Simulation summary

a Σ3 twist (110) grain boundary in Cu with C in hole 2 / LDA (SIESTA, on a learned potential's structure, basis: double-ζ polarised, mesh ang: 28, transmission mesh ang: 130) / specific resistance: 0.498 fΩ m²
Si migration along the Si¹⁺–O–Si³⁺ path at the Si(110)/SiO<sub>2</sub> interface under +3.2% strain (model C, across 29, ∠Si–O–Si = 144°) / HSE06 (CP2K, on relaxed structures, arrangements: 3, auxiliary basis: admm-tz2p) / energy change in the hop: 0.830 eV
P_Si at the a-Ti<sub>0.50</sub>Si<sub>0.50</sub>/Si contact (plane 3, site 4, 4 Si neighbours, sample 14) / a tunnelling model on HSE06 with spin–orbit coupling / log10 of the contact resistivity in Ω cm²: -9.22
atomic oxygen on the Zr monolayer supported on Hf(0001) at a strain of +0.7% / BEEF-vdW (Quantum ESPRESSO, free layers: 2, k points: 12, layers: 4) / O adsorption energy from 1/2 to 1 ML: -5.01 eV
S-substituted (10-11) grain boundary of Ru (large-volume site) / r2SCAN (CP2K, on a learned potential's structure, mesh ang: 28, transmission mesh ang: 130) / specific resistance: 0.618 fΩ m²
selenium dopant replacing germanium at site 8 of atomic plane 5 (coordinated by 1 Ge and 3 Si) at the interface between Si<sub>0.5</sub>Ge<sub>0.5</sub> and amorphous Ti<sub>0.50</sub>(Si,Ge)0.50, wide sample 3 / r2SCAN (VASP, relaxed, k points: 3) / segregation energy from the bulk: -0.65 eV / shift of the electron barrier: -0.591 eV / volume added by the dopant: 5.33 Å³
(11-22) GB in ruthenium missing its loosely packed atom / r²SCAN / segregation energy per defect: -0.224 eV / boundary energy: 2.53 J/m² / excess volume: 0.578 Å / specific resistance: 0.634 fΩ m²
Sn_Si at the a-Ti<sub>0.50</sub>Si<sub>0.50</sub>/Si contact (sample 11, plane 1, site 1, neighbours: 3 Ti, 3 Si) / r2SCAN (VASP, unrelaxed, spin orbit: False) / segregation energy from the bulk: -0.55 eV / shift of the electron barrier: -0.005 eV
O-substituted (10-11) grain boundary of Ru (large-volume site) / LDA (SIESTA, on a learned potential's structure, single-ζ) / specific resistance: 1.000 fΩ m²
B_Si at the a-Ti<sub>0.50</sub>Si<sub>0.50</sub>/Si contact (sample 23, plane 1, site 3, neighbours: 3 Ti, 3 Si) / HSE06 with spin–orbit coupling / segregation energy from the bulk: -0.72 eV / shift of the electron barrier: 0.112 eV
oxygen on Ni(111), after 200 L of O2 at 250 K / r2SCAN (VASP) / adsorption energy of the last O atoms: -1.40 eV / mean O adsorption energy: -2.19 eV
atomic oxygen on the Re monolayer supported on Pd(111) at a strain of +4% / the mean of r2SCAN and BEEF-vdW / O adsorption energy at 1/4 ML: -4.06 eV / O adsorption energy from 1/4 to 1/2 ML: -3.69 eV / energy of swapping the top two layers under oxygen: 0.61 eV/atom
Cu Σ5(310) GB (form II) / r²SCAN / boundary energy: 1.279 J/m² / excess volume: 0.283 Å / specific resistance: 0.206 fΩ m²
(10-12) grain boundary in ruthenium with carbon occupying interstitial position 1 / r²SCAN / excess volume: 0.449 Å / specific resistance: 0.723 fΩ m²
substitutional P on Si site 3 (1 Ti, 3 Ge and 1 Si neighbors) in plane 2 of the amorphous Ti<sub>0.33</sub>(Si,Ge)0.67/Si<sub>0.5</sub>Ge<sub>0.5</sub> interface (sample 4) / HSE06 with spin–orbit coupling / segregation energy from the bulk: -0.59 eV / shift of the electron barrier: -0.298 eV
Cu Σ9(221) GB with S substituting for Cu at the compressed site (3× supercell) / PET-MAD (a learned potential) / segregation energy per defect: 0.1 eV / excess volume: 0.481 Å